Computed values

| compound | symmetry | case | theory | remark | result |
|---|---|---|---|---|---|
| In1 N1 O1 Zn1 | Pca2_1, No. 29 | (100) facet, 14.7 Å slab | SOGGA | - | ionisation energy 5.3 eV |
| Ba3 O9 Sc2 W1 | P-3m1, No. 164 | neutral oxygen-site vacancy (V_O) (next to 1 W), 30-atom supercell, referenced to the pure elements | GGA-PBEsol | doubtful | defect formation enthalpy ΔHf 6.1 eV |
| Hf8C4N3 | C2/m | neutral O interstitial, 30-atom cell | r2SCAN meta-GGA | - | D(E) averaged from about 0.4 eV below to about 0.4 eV above EF 0.226 states/eV per atom |
| Co2 Y2 Zn1 | Immm, No. 71 | (100) facet, 6.1 Å slab | r2SCAN meta-GGA | - | surface formation energy 1.5 J m⁻² |